Calculated properties

- substitutional As at a Si dangling-bond site back-bonded to three N atoms near the SiO$_{2}$/Si$_{3}$N$_{4}$ interface, 6.8 Å into the a-Si$_{3}$N$_{4}$ from interface 1: TASK (remark: one site in one model; shallow levels aren't counted) stable charge with the Fermi level at the VBM of amorphous Si3N4 0.00 e, stable charge with the Fermi level at the CBM of amorphous Si3N4 -2 e
- the reaction H2O* → OH* + H* on Rh(111) precovered with 3.0 CH2CHCH2 per nm², 1.01 nm² cell: harmonic transition-state theory on optB88-vdW//rev-vdW-DF2 (remark: the same calculation in rev-vdW-DF2 missed its lab check on clean surfaces' barriers) log10 of the forward rate constant in s⁻¹ (200 °C) 4.9, log10 of the forward rate constant in s⁻¹ (300 °C) 6.0, log10 of the forward rate constant in s⁻¹ (400 °C) 6.8, log10 of the backward rate constant in s⁻¹ (300 °C, per site at unit coverages) 6.8, log10 of the reaction probability per collision from the gas (300 °C, if the layer doesn't block it) -5.2
- monoclinic ZrO$_{2}$ in P2$_{1}$/c, No. 14, Al–Ta defect pair (Al$_{Zr}$–Ta$_{Zr}$), charge -1, spin 1/2, about C1 symmetry, nucleus: O with 1 Ta at 2.02 Å and 2 Zr at 2.08 to 2.11 Å, 2.02 Å from the atom with the most spin: DD-PBE0 on HSE06 geometries isotropic ¹⁷O hyperfine coupling a 3.88 MHz, axial ¹⁷O hyperfine coupling b (A∥ = a + 2b) -4.03 MHz, quadrupole coupling eQVzz/h of ¹⁷O 2.47 MHz, net spin on the atom (in its Voronoi cell) 0.046 electrons
- HfAl$_{2}$O$_{5}$ glass, reaction Hf-O + HCl → Hf-Cl + H-O of one molecule with one Hf-O bond, average of 3 typical bonds: rev-vdW-DF2 on r²SCAN+rVV10 geometries (remark: the same calculation in r2SCAN+rVV10 missed its lab check on reaction energies; a learned potential made the glass; the search is unsure in glasses with a metal; many such bonds gave no path; at some sites the attacked bond doesn't fully break) reaction energy (from the free gas and the empty glass, negative if favourable) 1.87 eV
- bare m-HfO$_{2}$($\bar{1}$11) surface, surface O atom (bonded to 2 Hf, and to Si of the adsorbate; level with the adsorbate-free surface's top heavy atom) beside intact adsorbed Si2H6, areal coverage of 0.76 per square nanometer: HSE06 ΔSCF on r²SCAN+rVV10 geometries (remark: its lab check passed, but had no case like this; at best metastable, as a reacted form is lower) core-level O 1s binding energy (from the vacuum level of the adsorbate-free surface, calibrated to one measured line) 535.38 eV, core-level O 1s binding-energy shift (relative to the substrate's own line) -0.11 eV
- C on Si's site with added H near the interface of nitrided SiO2 on 4H-SiC(11-20), 6.8 Å deep in the 4H-SiC, measured from interface 1: TASK (remark: one site in one model; shallow levels aren't counted; the passivant doesn't stay bonded at the defect) stable charge with the Fermi level at the VBM of 4H-SiC 1 e, stable charge with the Fermi level at the CBM of 4H-SiC -1 e
- hexagonal GaN in P6$_{3}$mc, No. 186, In on Ga's site at the perfect basal screw dislocation, Burgers vector 1/3⟨11-20⟩, line along ⟨11-20⟩, core structure: shuffle set, in the middle of a six-membered ring, one defect per 12.7 Å of line: r2SCAN meta-GGA (remark: this method missed its lab check in Si) binding energy to the dislocation (positive if they attract, charge 0) 0.81 eV
- non-crystalline In–Ga–Zn oxide with [In]:[Ga]:[Zn] = 3:2:1, O atom (bonded to 1 In and 2 Ga; 2.97 Å from the defect) at an O vacancy holding one H (charge -1; as H on metal; the missing O was bonded to 1 In, 1 Ga and 1 Zn; nearest metals In at 1.7 Å, Ga at 1.8 Å, Ga at 2.7 Å, Ga at 3.1 Å and In at 3.7 Å): HSE06 on r²SCAN geometries (remark: such values missed their lab check; a learned potential made the glass; metals trap two of the electrons, and in HSE06 such forms are almost never as stable as charge +1; includes a lasting rearrangement of the glass) quadrupole coupling C_Q of ¹⁷O 5.40 MHz
- amorphous Ga-Zn oxide (Ga:Zn = 1:1), O atom (neighbours Ga at 1.91 Å (which has 4 O), Ga at 1.94 Å (4 O), Zn at 2.03 Å (4 O), Zn at 2.19 Å (3 O); 3.31 Å from the defect) at an O vacancy holding one H (charge 0; as H on metal; the missing O was bonded to 1 Ga and 3 Zn; nearest metals Zn at 1.7 Å, Zn at 2.0 Å, Ga at 2.2 Å, Zn at 2.7 Å and Zn at 3.0 Å): LAK on r²SCAN geometries (remark: a learned potential made the glass; it may ionize in a larger cell; this form is never the stable one in HSE06) net s spin on the atom (in its PAW sphere) 0.006 electrons, net p spin on the atom (in its PAW sphere) 0.037 electrons
- a single Ga adatom on monolayer MoSe2: r²SCAN+rVV10 (remark: the program warned about an electronic state) distance to the nearest Se atom (at the easiest hop's saddle) 2.80 Å, height above the clean surface's outermost atom (at the easiest hop's saddle) 2.18 Å, Bader charge (at the easiest hop's saddle) 0.50 e, magnitude of its Hirshfeld spin moment (at the easiest hop's saddle) 0.23 μB
- interface between SiO$_{2}$ and Si(001), Si dangling bond (backed by three Si, a centre of the Pb family) near the interface, 0.9 Å into the Si from interface 1, total charge 0, reaction: Si• + H2 → Si-H + H: RPBE (remark: one path at one site in one model; the same calculation in HSE06 missed its lab check) reaction energy from separated reactants to separated products 1.23 eV
- hafnon (HfSiO$_{4}$), Y–vacancy defect pair (Y$_{Hf}$–V$_{O}$), net charge -1 e: r2SCAN meta-GGA Bader charge of O (mean over 2 atoms 3.2 Å from the defect's centre) -1.50 e, Bader charge of O (mean over 2 atoms 3.3 Å from the defect's centre) -1.49 e, Bader charge of O (mean over 3 atoms 3.4 Å from the defect's centre) -1.48 e
- ZnO, Ag–vacancy defect pair (Ag$_{Zn}$–V$_{O}$), total magnetic moment 1 μB for q = 0 and 0 μB for q = -1: DD-r²SCAN (remark: one charge is never the lowest (negative U); such values missed their lab check) vertical emission energy if radiative (electron capture at charge 0) 0.36 eV, vertical photoionization energy (electron release from charge -1) 2.06 eV, vertical emission energy if radiative (hole capture at charge -1) 1.29 eV, vertical photoionization energy (hole release from charge 0) 2.99 eV
- homogeneous gas-phase silylation step InF$_{3}$ + Si$_{2}$Cl$_{6}$ → In(SiCl$_{3}$)F$_{2}$ + SiCl$_{3}$F: ωB97X-D3(BJ) In-Si distance (new bond in the first product) 2.51 Å, In-Si Mayer bond order (new bond in the first product) 0.89, Hirshfeld charge on the In in the first product 0.68 e, Si-F distance (new bond in the second product) 1.58 Å, Si-F Mayer bond order (new bond in the second product) 1.18, Hirshfeld charge on the Si in the second product 0.42 e
- gas-phase reaction InMe3 + HF → InMe2F + CH4: transition-state theory on CCSD(T)//PBE0-D3(BJ) (remark: not checked against measurements; the barrier from the reactants' complex may be much higher) log10 of the rate per molecule in s⁻¹ under 100 Pa of the co-reactant (200 °C) 1.7, log10 of the rate per molecule in s⁻¹ under 100 Pa of the co-reactant (300 °C) 1.9, log10 of the rate per molecule in s⁻¹ under 100 Pa of the co-reactant (400 °C) 2.1
- tetragonal (P42/nmc) Hf0.5Zr0.5O2 with Ba on 6.25% of the cation sites and compensating vacancies on 3.12% of the O sites, clamped to the polar phase's (001) plane at 0% biaxial strain, in its own lowest orientation, one quasi-random Hf15Zr15Ba2O62 cell: DFT-LDA (remark: the same calculation in r2SCAN+rVV10 missed its lab check; the tetragonal cell is distorted, and is tetragonal only on average) energy relative to the polar Pca21 film 4.1 meV per formula unit
- bare NiSi(010), in the setting Pnma, whose b is the shortest axis, Ta atom (bonded to 4 N) of intact adsorbed Ta(NtBu)(NEt2)3, coverage 0.44 per nm²: RPBE ΔSCF on r²SCAN+rVV10 geometries (remark: its lab check passed, but had no case like this; the thin slab distorts; the surface is metastable, as it has a lower form; its calibration, in a metal, may not carry over; less sure for a transition metal in a compound) core-level Ta 4f7/2 binding energy (from the Fermi level, calibrated to one measured line) 24.16 eV
- GaSb, vacancy–H defect pair (V$_{Ga}$–H$_{i}$), charge -2, atom: Sb with 1 H at 1.70 Å and 3 Ga at 2.65 to 2.66 Å, 1.7 Å from the defect: HSE06 ΔSCF on r²SCAN geometries (remark: such values missed their lab check, which had only other elements; one k-point can split like atoms by about 0.3 eV) core-level Sb 3d binding-energy shift (relative to the perfect crystal) -0.04 eV
- otherwise clean Si0.5Ge0.5(001)-2×1, strained to the lattice of Si (−2.0%), reaction SH* → S* + H* (decomposition of an adsorbed fragment; the group's H moves to a surface Si atom that is two bonds from its site) at the two atoms of one dimer (Si-SH and Si-H), 2.36 nm² cell: r²SCAN+rVV10 (remark: one random arrangement of the alloy; the reference surface relaxed to a lower form) length of the new H-Si bond in the product 1.49 Å
- hexagonal VSi$_{2}$ in P6$_{2}$22, No. 180, B interstitial, P_B$_{2}$H$_{6}$ = P_H$_{2}$ = 1 bar, solid solution only, compounds not considered: RPBE on rescaled r²SCAN geometries (remark: not checked against measurements) log10 of the solubility in B atoms per host atom (100 °C) -12.7, log10 of the solubility in B atoms per host atom (400 °C) -5.0
- In-Ga-O in the amorphous phase (In:Ga at. ratio 1:5), Ga atom (bonded to 6 O; 3.74 Å from the defect) at interstitial H (charge -1; as H on metal; nearest metals Ga at 1.7 Å, In at 1.8 Å, Ga at 2.3 Å, In at 2.8 Å and Ga at 3.6 Å): LAK on r²SCAN geometries (remark: such values missed their lab check; a learned potential made the glass; usually not the lowest form at this charge) quadrupole coupling C_Q of ⁷¹Ga 8.2 MHz
- pristine Ir(111) slab, band of the C-C stretch of CH3 bonded to C (2 modes per cell) at the reacting site before the step ZnEt* → Zn* + Et* (earlier: ZnEt2 dissociates at its bond to Et), cell area 1.0 nm²: DFT (PBEsol) (remark: such values missed their lab check in r2SCAN+rVV10) harmonic wavenumber (intensity-weighted mean) 1012 cm-1
- a 4-atom Mo cluster on bare monoclinic WO3(001), lowest form found, unreacted with the surface: HSE06+D3(BJ)//r²SCAN+rVV10 (remark: the same calculation in r2SCAN+rVV10 missed its lab check; an atom lies within the surface) binding energy per atom against free atoms (positive if bound) 3.75 eV, energy to split into adsorbed clusters of 2 and 2 atoms 1.06 eV
- the reaction H2O* → OH* + H* on Ru(0001) precovered with 2.0 CH2CHCHCH2 per nm², 1.02 nm² cell: rev-vdW-DF2 (remark: not checked against measurements) reaction energy (each species adsorbed separately) -0.54 eV
- V_O defect in the interface region of HfO$_{2}$ on GaAs(110), located 2.0 Å into the amorphous HfO$_{2}$ film from interface 1, the upper (110) GaAs surface, bonded to 3 Hf atoms: HSE06 hybrid DFT (remark: one site in one model; this method missed its lab check) isotropic Hf-177 hyperfine coupling of the atom with the most spin (charge state +1) 86.3 MHz
- orthorhombic Mo$_{2}$C in Pbcn, No. 60, diffusion of interstitial Ge, cell edges ordered a < c < b: r2SCAN meta-GGA (remark: not checked against measurements) migration barrier (along [001]) 1.13 eV, migration barrier (in all three dimensions) 2.13 eV, solution energy at the highest saddle (against bulk Ge) 6.02 eV
- Ga-Zn-O in the amorphous phase (Ga:Zn at. ratio 1:2), O atom (bonded to 2 Ga and 2 Zn; 3.83 Å from the defect) at an O vacancy (charge +2; the missing O was bonded to 1 Ga and 2 Zn; nearest metals Zn at 1.7 Å, Ga at 2.6 Å, Zn at 3.1 Å, Zn at 3.2 Å and Ga at 3.3 Å): HSE06 on r²SCAN geometries (remark: such values missed their lab check; a learned potential made the glass) quadrupole coupling C_Q of ¹⁷O -4.12 MHz
- amorphous HfO$_{2}$ on single-layer WSe$_{2}$, W atom (bonded to 1 H at 1.88 Å and 5 Se at 2.49 to 2.53 Å; bonded to the added H; 3.1 Å into the monolayer WSe2 from the other interface) at a Se vacancy with added 2 H (charge -1; spin moment 1 μB; 2.0 Å into the monolayer WSe2 from the interface) in a stack: PBEsol ΔSCF on HSE06+D3(BJ) geometries (remark: atoms' shifts narrowly missed their lab check; one small model of the interface) initial-state part of the W 4f shift (relative to the same atom without the defect) -0.57 eV, final-state (screening) part of the W 4f shift (relative to the same atom without the defect) 0.01 eV
- one rhodium atom incorporated substitutionally on the tantalum sublattice 3.3 Å beneath the epsilon-TaN(10$\bar{1}$1) surface terminated by nitrogen: RPBE on rescaled rev-vdW-DF2 geometries (remark: the same calculation in rev-vdW-DF2 missed its lab check on pure metals) substitution energy (Rh taken from solid Rh, Ta returned to solid Ta) 2.93 eV
- hydrogenated amorphous Si network (H$_{12}$Si$_{108}$) in which 10% of the atoms are H, reaction Si-H + CH3OH → Si-OCH3 + H2 of one molecule with one Si-H bond, one bond, 1.5 Å, low-TS site, attacked Si: H 1.50 Å, Si 2.32 Å, Si 2.36 Å, Si 2.37 Å, leaving H: 1 Si: r²SCAN on r²SCAN+rVV10 geometries (remark: not checked against measurements; a learned potential made the glass; other bonds change too; some cells of the glass have a lower form) energy of the molecule beside the bond before it reacts (relative to the free gas and the empty glass) 0.10 eV
- 2×1 Si(001) surface (clean except at the reaction site), band of the Si-Cl stretch of Cl bonded to Si (one mode per cell) at the reacting site before the step Cl* + H* → HCl(g) (at neighbouring atoms of two dimers in one row (Si-Cl and C-H)), cell area 2.4 nm²: r²SCAN+rVV10 mean length of the stretching bonds 2.092 Å, Cartesian force constant between the bond's two atoms (along the bond) 12.5 eV/Å²
- 3C-SiC in F$\bar{4}$3m, No. 216, Ti atom occupying a C lattice site, defect charge +1, 1 unpaired spin, Ti shifted off its lattice site, akin to an interstitial-vacancy complex, no phonon scattering by electrons or holes, 1E20 defects/cc: HSE06 (partly with r²SCAN force constants) + T-matrix and Boltzmann transport (remark: the same calculation in r2SCAN missed its lab check on dopants that give free carriers; the defect's scattering is probably a little low; leaves out scattering by the defect's spin or reorientation; may not be converged in the phonon mesh; from a small supercell, whose images affect the defect strongly) lattice thermal conductivity at 300 K (free paths limited by boundaries to 20 nm) 25.2 W/(m K), lattice thermal conductivity at 300 K (free paths limited by boundaries to 100 nm) 47.0 W/(m K), lattice thermal conductivity at 300 K (free paths limited by boundaries to 1000 nm) 76.0 W/(m K)